1. K3Fe2Sc(SeO3)6 (space group P-31m): DFT-r2SCAN max. atomic moment 3.96 μB, magnetic polarization J 0.00 T, E(lowest non-FM order) − E(FM) -19 meV per magnetic atom
2. In<sub>2</sub>TlKTeSe<sub>3</sub> (space group C2): r2SCAN+rVV10 heat of formation -0.83 eV/atom